[CHGNet 0.3.0 (machine-learned potential)] rhombohedral Na3MnH6 (R-3): wavenumber of the lowest-lying optical phonon at the Brillouin zone centre (negative if imaginary) = -172.3 1/cm
[GGA-PBEsol] hexagonal aluminium diboride (P6/mmm): wavenumber of the lowest-lying optical phonon at the Brillouin zone centre (negative if imaginary) = 300.7 1/cm
[MACE-MPA-0+D3(BJ) (machine-learned potential)] CdI2-type silicon(IV) sulfide, +3% (0001) biaxial strain, out-of-plane dimension fixed: wavenumber of the lowest-lying optical phonon at the Brillouin zone centre (negative if imaginary) = 216.4 1/cm
[MACE-MPA-0+D3(BJ) (machine-learned potential)] HfS3 (P21/m), +1.8% shear strain between [100] and [010]: wavenumber of the lowest-lying optical phonon at the Brillouin zone centre (negative if imaginary) = 65.33 1/cm
[r²SCAN] Pb3Ge5 (Amm2), +1.5% biaxial strain in the (010) plane: wavenumber of the lowest-lying optical phonon at the Brillouin zone centre (negative if imaginary) = 25.89 1/cm
[PET-OMAD-S (machine-learned potential)] orthorhombic scandium disilicide (Cmcm): wavenumber of the lowest-lying optical phonon at the Brillouin zone centre (negative if imaginary) = 159.0 1/cm
[GGA-PBEsol] CaLaIn4 (Imm2): wavenumber of the lowest-lying optical phonon at the Brillouin zone centre (negative if imaginary) = 35.80 1/cm
[EAM (force field)] beta1-Cu3Al (Fm-3m), ε_[111] = -0.75%, uniaxial: wavenumber of the lowest-lying optical phonon at the Brillouin zone centre (negative if imaginary) = 220.1 1/cm
[PET-OMat-S (machine-learned potential)] Mg4PtZnGe2 (P-6m2): wavenumber of the lowest-lying optical phonon at the Brillouin zone centre (negative if imaginary) = 39.37 1/cm
[GGA-PBEsol] orthorhombic Ni2PdSn (Cmcm): wavenumber of the lowest-lying optical phonon at the Brillouin zone centre (negative if imaginary) = 63.93 1/cm, EPC constant λ = 0.198, electronic MFP λ_e (T = 300 K) = 12.52 nm
[GGA-PBEsol] rhombohedral ordered InP0.125As0.875 (R3m): wavenumber of the lowest-lying optical phonon at the Brillouin zone centre (negative if imaginary) = 22.18 1/cm, mean κ_lat (T = 300 K) = 17.94 W/mK, in-plane (⊥ c) lattice thermal conductivity at 300 K = 18.23 W/mK, phonon thermal conductivity along the c-axis at 300 K = 17.37 W/mK, isotropic average of the lattice thermal conductivity tensor at 300 K in the absence of isotopic disorder = 17.97 W/mK
[r²SCAN] tetragonal FeRh2In (P4/mmm), under 6 GPa: wavenumber of the lowest-lying optical phonon at the Brillouin zone centre (negative if imaginary) = 142.8 1/cm
[GGA-PBEsol] Ag2InGaS4 (I-42m): wavenumber of the lowest-lying optical phonon at the Brillouin zone centre (negative if imaginary) = 43.30 1/cm, mean κ_lat (T = 300 K) = 1.538 W/mK, in-plane (⊥ c) lattice thermal conductivity at 300 K = 1.685 W/mK, isotropic average of the lattice thermal conductivity tensor at 300 K in the absence of isotopic disorder = 1.543 W/mK
[PET-OMat-S (machine-learned potential)] rhombohedral LiScSn2O6 (R3), ε_[0001] = -1.2%, uniaxial: wavenumber of the lowest-lying optical phonon at the Brillouin zone centre (negative if imaginary) = 153.2 1/cm
[r²SCAN] trigonal TlGa2Al3As6 (P3m1): wavenumber of the lowest-lying optical phonon at the Brillouin zone centre (negative if imaginary) = 28.56 1/cm
[GGA-PBEsol] tetragonal strontium thioaluminate (I422): wavenumber of the lowest-lying optical phonon at the Brillouin zone centre (negative if imaginary) = 60.91 1/cm, mean clamped-ion dielectric constant = 4.851, orientationally averaged refractive index in the long-wavelength limit = 2.202, birefringence (n_e − n_o) = 0.122
[r²SCAN] monoclinic Lu2BiAsO8 (C2), (001)-plane biaxial strain: -2.4%: wavenumber of the lowest-lying optical phonon at the Brillouin zone centre (negative if imaginary) = 91.95 1/cm, mean clamped-ion dielectric constant = 4.591, orientationally averaged refractive index in the long-wavelength limit = 2.143
[r²SCAN] orthorhombic CdSnPAs (I212121), (100)-plane biaxial strain: -2%: wavenumber of the lowest-lying optical phonon at the Brillouin zone centre (negative if imaginary) = 48.22 1/cm
[PET-OMat-S (machine-learned potential)] monoclinic TaCoRh (C2/m), (001)-plane biaxial strain: -1%: wavenumber of the lowest-lying optical phonon at the Brillouin zone centre (negative if imaginary) = 104.8 1/cm
[HSE] rhombohedral RbBaF3 (R3c): wavenumber of the lowest-lying optical phonon at the Brillouin zone centre (negative if imaginary) = 70.91 1/cm
[DFT-LDA] triclinic AsSBr (P-1): wavenumber of the lowest-lying optical phonon at the Brillouin zone centre (negative if imaginary) = 73.84 1/cm
[HSE] trigonal SrLaAg2Ga2 (P-3m1): wavenumber of the lowest-lying optical phonon at the Brillouin zone centre (negative if imaginary) = 72.48 1/cm
[HSE] TaNb2W3 (P4/mmm): wavenumber of the lowest-lying optical phonon at the Brillouin zone centre (negative if imaginary) = 62.73 1/cm
[r²SCAN] Zn2SnSiSbAs3 (P1): wavenumber of the lowest-lying optical phonon at the Brillouin zone centre (negative if imaginary) = 66.14 1/cm
[GGA-PBEsol] tetragonal Ta2CuAl5 (P4/mmm): wavenumber of the lowest-lying optical phonon at the Brillouin zone centre (negative if imaginary) = 38.83 1/cm
[r²SCAN] orthorhombic BeHg2S3 (Imm2): wavenumber of the lowest-lying optical phonon at the Brillouin zone centre (negative if imaginary) = 23.38 1/cm, mean κ_lat (T = 300 K) = 1.460 W/mK, isotropic average of the lattice thermal conductivity tensor at 300 K in the absence of isotopic disorder = 1.464 W/mK
[GGA-PBEsol] trigonal Sr2H3Br (P-3m1), in the Ba2H3Br lattice: wavenumber of the lowest-lying optical phonon at the Brillouin zone centre (negative if imaginary) = 48.98 1/cm, mean clamped-ion dielectric constant = 4.151, orientationally averaged refractive index in the long-wavelength limit = 2.037
[SevenNet-l3i5 (machine-learned potential)] cubic CuPtAgAl (F-43m): wavenumber of the lowest-lying optical phonon at the Brillouin zone centre (negative if imaginary) = 101.8 1/cm
[GGA-PBEsol] orthorhombic BeZn3S2Se2 (Amm2): wavenumber of the lowest-lying optical phonon at the Brillouin zone centre (negative if imaginary) = 59.97 1/cm, mean clamped-ion dielectric constant = 6.454, mean κ_lat (T = 300 K) = 13.38 W/mK, isotropic average of the lattice thermal conductivity tensor at 300 K in the absence of isotopic disorder = 14.02 W/mK, orientationally averaged refractive index in the long-wavelength limit = 2.541
[PET-MAD-S 1.6 (machine-learned potential)] tetragonal Ga4BSb5 (I-4): wavenumber of the lowest-lying optical phonon at the Brillouin zone centre (negative if imaginary) = 78.21 1/cm, mean κ_lat (T = 300 K) = 29.20 W/mK, in-plane (⊥ c) lattice thermal conductivity at 300 K = 29.86 W/mK, phonon thermal conductivity along the c-axis at 300 K = 27.88 W/mK, isotropic average of the lattice thermal conductivity tensor at 300 K in the absence of isotopic disorder = 29.65 W/mK
[HISS] MnAlGe (I4mm): wavenumber of the lowest-lying optical phonon at the Brillouin zone centre (negative if imaginary) = 220.5 1/cm
[HSE] rhombohedral ordered Cd0.4Zn0.6S0.4Te0.6 (R3m), +2.4% (0001) biaxial strain, out-of-plane dimension fixed: wavenumber of the lowest-lying optical phonon at the Brillouin zone centre (negative if imaginary) = 27.71 1/cm